Task: estimate the hybrid DFT (HSE06) result for a thin (101)-oriented layer of Ra2TeH2 (thickness: approx. 8 Å, indexing: ordered cell, substitution: I for outermost H).
Answer: theoretical energy band gap 2.86 eV

Q: What does hybrid DFT (HSE06) give for tantalum gallium carbide (Ta4Ga2C) [Pbam] (remark: doubtful: it includes the strain energy of another functional's geometry)?
A: The enthalpy of formation is -0.44 eV per atom.

Task: estimate the rVV10 result for tungsten molybdenum vanadium selenide (WMoVSe6) [Cm].
Answer: density of states N(E) averaged over approximately EF ± 0.2 eV 0.287 states/eV per atom, spin polarisation of the electronic states near the Fermi level -18.20 % and maximum spin magnetic moment on a single atom 0.606 μ_B

Task: estimate the DFT-PBEsol result for a neutral Fe vacancy in FeNi7 [P4/mmm] (32-atom cell).
Answer: density of states N(E) averaged over approximately EF ± 0.4 eV 1.308 states/eV per atom, spin polarisation of the electronic states near the Fermi level -58.47 %, total spin magnetic moment of the cell 25.45 μ_B and maximum spin magnetic moment on a single atom 2.815 μ_B

Q: What does AM05 give for the point defect Ir_Pt (11-fold site) in platinum tin phosphide (Pt5SnP) [P4/mmm] (1 out of 20)?
A: The density of states N(E) averaged over approximately EF ± 0.4 eV is 0.334 states/eV per atom.

Task: estimate the DFT-PBEsol result for the point defect Cu_Pd^0 (next to 3 Cu, 5 In and 3 Ni) in intermetallic PdNiCuIn2 [P3m1] (30-atom cell, chemical potentials of the pure elements).
Answer: formation energy E_f 0.71 eV

Q: What does DFT (LDA) give for the point defect V_Pt^0 (site 2 of 4) in intermetallic Sc2TiPt9 [P4/mmm] (simulation box of 24 atoms)?
A: The density of states N(E) averaged over approximately EF ± 0.4 eV is 0.503 states/eV per atom.

Task: estimate the DFT (r2SCAN) result for cesium lithium cadmium oxide (CsLiCdO2) [C2/m].
Answer: me* 0.35 m_e

Task: estimate the hybrid DFT (HSE06) result for Se substituting for I in Sr2H2BrI [P4mm] (1 in 8).
Answer: theoretical max. energy gap near EF 2.974 eV, theoretical energy separation between the highest filled and lowest empty states 1.589 eV, total spin magnetic moment of the cell 1 μ_B and maximum spin magnetic moment on a single atom 0.689 μ_B

Q: What does DFT-PBEsol give for Sc2GaAl2N5 [R3m]?
A: The theoretical max. energy gap near EF is 1.016 eV and the theoretical energy separation between the highest filled and lowest empty states is 1.016 eV.

Task: estimate the r2SCAN+rVV10 result for the point defect P_As in H2CuFe2As2O10 [P-1] (1 out of 4) (remark: not the ground state).
Answer: total spin magnetic moment of the cell 22 μ_B and maximum spin magnetic moment on a single atom 4.041 μ_B

Q: What does DFT (LDA) give for the point defect Te_Br^0 in Tl5Te2Br [I4/mcm] (32-atom cell, chemical potentials of the pure elements) (remark: doubtful: it includes the strain energy of another functional's geometry)?
A: The formation energy E_f is 1.61 eV.

Task: estimate the DFT (r2SCAN) result for the point defect Ag_Ni (site 6 of 7) in intermetallic Co6Ni7Cu [P3m1] (14.3% Ag-doped).
Answer: density of states N(E) averaged over approximately EF ± 0.4 eV 0.879 states/eV per atom, spin polarisation of the electronic states near the Fermi level -69.66 % and maximum spin magnetic moment on a single atom 2.058 μ_B

Task: estimate the DFT-PBEsol result for intermetallic HfTiAu8Zn6 [Cmmm].
Answer: density of states N(E) averaged over approximately EF ± 0.4 eV 0.445 states/eV per atom and alloy formation enthalpy from the Cmmm parent compounds TiAu4Zn3 and HfAu4Zn3 -1.545 meV atom⁻¹

Q: What does hybrid DFT (HSE06) give for Au2Ca2AsSb(11-20) [P3m1] (9.0 Å thick) (remark: doubtful: it includes the strain energy of another functional's geometry)?
A: The surface energy γ is 0.54 J m⁻².

Task: estimate the PET-MAD-S 1.6 (machine-learned potential) result for SnGe2Si4C3 [Cm].
Answer: enthalpy of formation 0.31 eV per atom